Calculated properties

cubic cesium hexabromostannate(IV), at the lattice parameters of Cs2SnCl6
functional: r²SCAN
remark: without LO-TO splitting
ω_max(Γ): 221 cm^-1
expt.: unstrained Cs2SnBr6 (Fm-3m): highest zone-centre phonon 222 cm⁻¹ (298 K, nu3 (t1u) mode)

PbSi4C3Ge2 (I-4m2)
functional: MACE-MPA-0 (machine-learned potential)
remark: doubtful: it relaxed to a cell whose proportions differ from the given one's by over 8%; without LO-TO splitting
ω_max(Γ): 638 cm^-1

HgZnSe2 (P3m1), under an applied pressure of 1 GPa
functional: Stillinger-Weber (force field)
remark: without LO-TO splitting
ω_max(Γ): 322 cm^-1

AlBN2 (P-4m2), +3.6% shear strain between [100] and [001]
functional: PBEsol
remark: without LO-TO splitting
ω_max(Γ): 942 cm^-1